Compound, Space group, System, Functional, Remark, Result
beta-Ga2O3, -, "complex of a Ca substitutional on Ga and a Cl substitutional on O (Ca(Ga)–Cl(O)), in its lowest form at each charge", DD-r2SCAN, not checked against measurements, "algebraically smallest eigenvalue of P_ij, the elastic dipole tensor, in the 0 charge state (positive if the crystal expands) 23.6 eV; second-largest principal component of the elastic dipole tensor for charge state 0 (positive if the defect expands the lattice) 27.0 eV; largest eigenvalue of the defect force-dipole tensor at charge 0 (positive when the defect expands the lattice) 30.4 eV"
ZnO, -, "Cd substitutional on Zn (Cd(Zn)), in its lowest form at each charge", HSE06, not checked against measurements, "algebraically smallest eigenvalue of P_ij, the elastic dipole tensor, in the 0 charge state (positive if the crystal expands) 6.5 eV; second-largest principal component of the elastic dipole tensor for charge state 0 (positive if the defect expands the lattice) 6.9 eV; largest eigenvalue of the defect force-dipole tensor at charge 0 (positive when the defect expands the lattice) 6.9 eV"
AlN, -, "complex of a Ge substitutional on Al and a Ti substitutional on Al (Ge(Al)–Ti(Al)), in its lowest form at each charge", DD-r2SCAN, not checked against measurements, "algebraically smallest eigenvalue of P_ij, the elastic dipole tensor, in the +1 charge state with E_F at the valence-band edge (positive if the crystal expands) 4.2 eV; intermediate principal value of the force dipole tensor (elastic dipole, positive for dilation of the crystal) in the +1 charge state, E_F at the valence band top 6.2 eV; highest elastic dipole principal value for the defect with charge +1, Fermi level at the top of the valence band (expansion positive) 10.5 eV"
4H-SiC, P63mc, "P on C's site next to Sc on Si's site, in its lowest form at each charge", HSE06, not checked against measurements, "algebraically smallest eigenvalue of P_ij, the elastic dipole tensor, in the 0 charge state (positive if the crystal expands) 16.4 eV; second-largest principal component of the elastic dipole tensor for charge state 0 (positive if the defect expands the lattice) 35.6 eV; largest eigenvalue of the defect force-dipole tensor at charge 0 (positive when the defect expands the lattice) 35.6 eV"
zinc-blende GaAs, F-43m, "vacancy of Ga next to interstitial H, in its lowest form at each charge", r2SCAN, -, "algebraically smallest eigenvalue of P_ij, the elastic dipole tensor, in the -1 charge state with E_F at the valence-band edge (positive if the crystal expands) -6.8 eV; intermediate principal value of the force dipole tensor (elastic dipole, positive for dilation of the crystal) in the -1 charge state, E_F at the valence band top -2.2 eV; highest elastic dipole principal value for the defect with charge -1, Fermi level at the top of the valence band (expansion positive) -1.1 eV"
monoclinic HfO2, P21/c, "Sr on Hf's site next to Ti on Hf's site, in its lowest form at each charge", DD-r2SCAN, not checked against measurements, "algebraically smallest eigenvalue of P_ij, the elastic dipole tensor, in the -2 charge state with E_F at the valence-band edge (positive if the crystal expands) 6.9 eV; intermediate principal value of the force dipole tensor (elastic dipole, positive for dilation of the crystal) in the -2 charge state, E_F at the valence band top 13.2 eV; highest elastic dipole principal value for the defect with charge -2, Fermi level at the top of the valence band (expansion positive) 26.7 eV"
sinoite (Si2N2O), -, "Cr at an interstitial site (Cr(i)), in the lowest form on its migration path", HSE06, the supercell may bias an open shell's anisotropy; not checked against measurements, "algebraically smallest eigenvalue of P_ij, the elastic dipole tensor, in the +1 charge state with E_F at the valence-band edge (positive if the crystal expands) -2.5 eV; intermediate principal value of the force dipole tensor (elastic dipole, positive for dilation of the crystal) in the +1 charge state, E_F at the valence band top -2.0 eV; highest elastic dipole principal value for the defect with charge +1, Fermi level at the top of the valence band (expansion positive) -0.8 eV"
fluorite CaF2, -, "N at an interstitial site (N(i)), in the lowest form on its migration path", PBEsol, a rival form or path lies close; the supercell may bias an open shell's anisotropy; not checked against measurements, "algebraically smallest eigenvalue of P_ij, the elastic dipole tensor, in the -1 charge state with E_F at the valence-band edge (positive if the crystal expands) 3.8 eV; intermediate principal value of the force dipole tensor (elastic dipole, positive for dilation of the crystal) in the -1 charge state, E_F at the valence band top 8.2 eV; highest elastic dipole principal value for the defect with charge -1, Fermi level at the top of the valence band (expansion positive) 8.8 eV"